First-principles data

In2Mg2Ca2Ba (R-3m, #166)
functional: MS-B86bl
density of states within about 0.2 eV of the Fermi level: 0.498 states/eV per atom

Cs3SO4F (P-43m), Cl substituting for F, 1 in 4
functional: DFT (PBEsol)
theoretical widest gap near the Fermi level: 4.454 eV
theoretical gap between filled and empty levels: 4.454 eV

Cr4SbSe8 (R-3m, #166)
functional: DFT-LDA
density of states within about 0.4 eV of the Fermi level: 0.468 states/eV per atom
spin polarisation near the Fermi level: 87.80 %
largest spin moment on one atom: 3.385 μB

Ba2SrTiAl2O9 (P-3m1)
functional: MS2
remark: doubtful: it includes the strain energy of another functional's geometry
energy of mixing from Sr3TiAl2O9 and Ba3TiAl2O9 in the P-3m1 structure: 5.204 meV/atom

Sb4As2Se2S (C2/m)
functional: SevenNet-l3i5 (machine-learned potential)
remark: doubtful: it relaxed to a cell whose proportions differ from the given one's by over 8%
formation energy: -0.11 eV per atom

ZnYPS (R-3m, #166), isolated sheet, 2 monolayers
functional: r²SCAN+D3(BJ)-ATM
electron affinity: 5.07 eV

AlZnSbTe (R3m, #160), (11-20) surface, film thickness 6.5 Å
functional: hybrid DFT (HSE06)
electron affinity: 4.31 eV

Al2GaB3N6 (Pm, #6), point defect Ga(Al)^{0} (site 2 of 2), supercell size: 24 atoms, reference: pure elements
functional: DFT-LDA
remark: doubtful: it includes the strain energy of another functional's geometry
formation energy: 1.82 eV

AgNiPt2 (R-3m, #166), (11-20) surface, film thickness 8.2 Å
functional: hybrid DFT (HSE06)
theoretical band gap: 0.00 eV

Al12V (Im-3, #204), (001) surface, film thickness 7.5 Å
functional: DFT (r2SCAN)
mean distance to the nearest neighbour: 2.674 Å
distance between the film's outermost nuclei: 6.243 Å
shortest distance between two atoms: 2.640 Å

CoPdO2 delafossite, point defect Ca(Co), on 1 of 7 sublattice sites
functional: DFT (PBEsol)
remark: doubtful
density of states within about 0.4 eV of the Fermi level: 0.515 states/eV per atom

ZnIr3Ru2 (P4/mmm, #123), (110) surface, film thickness 3.8 Å
functional: DFT-LDA
work function: 4.96 eV

TiPSe, (001) film, about 12 Å thick (on the ordered crystal's own axes), with S for the outermost Se
functional: DFT (PBEsol)
density of states within about 0.2 eV of the Fermi level: 0.462 states/eV per atom

Y4SeS7 (P1)
functional: hybrid DFT (HSE06)
formation energy: -1.93 eV per atom

ordered PbSe0.5Te0.5 (Pmm2, #25)
functional: DFT (PBEsol)
theoretical gap between filled and empty levels: 0.126 eV

WTiSi4 (C2/m, #12), (100) surface, film thickness 13.6 Å
functional: PET-OMat-S (machine-learned potential)
surface energy: 1.00 J/m²

L12 FeNi3 (Pm-3m, #221)
functional: optB86b-vdW
density of states within about 0.4 eV of the Fermi level: 0.931 states/eV per atom
spin polarisation near the Fermi level: -61.31 %
largest spin moment on one atom: 2.839 μB
measured: ordered moment = 2.97 μB (Cu3Au type, for Fe, ordered, neutron diffraction)

SnAg3 (I4/mmm, #139), (100) surface, film thickness 6.3 Å
functional: r²SCAN+D3(BJ)-ATM
density of states within about 0.2 eV of the Fermi level: 0.377 states/eV per atom

In2Ti8C3N3 (P-3m1, #164), point defect Al(In), 12.5% Al doping
functional: DFT-LDA
density of states within about 0.4 eV of the Fermi level: 0.348 states/eV per atom

Ni3Ti4 (R-3, #148)
functional: hybrid DFT (HSE06)
density of states within about 0.4 eV of the Fermi level: 0.721 states/eV per atom

Al3Cu2Sc (P6/mmm, #191), point defect Sc(Cu)^{0}, 36-atom supercell
functional: AM05
density of states within about 0.4 eV of the Fermi level: 0.414 states/eV per atom

SnGeSe4 (P-42c), (101) surface, 5.0 Å film
functional: hybrid DFT (HSE06)
mean distance to the nearest neighbour: 2.406 Å
distance between the film's outermost nuclei: 3.023 Å
shortest distance between two atoms: 2.375 Å

Sn3Pb3S2Se4 (P-3m1, #164), (10-10) surface, film thickness 10.9 Å
functional: PET-OMAD-S (machine-learned potential)
surface energy: 0.43 J/m²

AgAuPdSc (I-4m2, #119), point defect Ag(Sc)^{0}, 32-atom supercell
functional: GAM
density of states within about 0.4 eV of the Fermi level: 0.453 states/eV per atom